{"compound": "SiMe3(NMe2) adsorbed on bare α-Al2O3(1-102)", "system": "intact molecule, surface coverage 0.82 nm^-2", "method": "r²SCAN+rVV10", "length of the shortest adsorbate-to-surface N-Al bond [angstrom]": 2.06, "largest-magnitude change in Si-N bond length on adsorption (signed) [angstrom]": 0.111, "largest-magnitude change in C-N bond length on adsorption (signed) [angstrom]": 0.045, "largest-magnitude change in Si-C bond length on adsorption (signed) [angstrom]": -0.013}
{"compound": "NH2 adsorbed on Al-terminated Ni2Al3(10-11)", "method": "rev-vdW-DF2", "d(N_ads–Al_surf), shortest [angstrom]": 2.01, "length of the N–H bond in the adsorbed state [angstrom]": 1.03}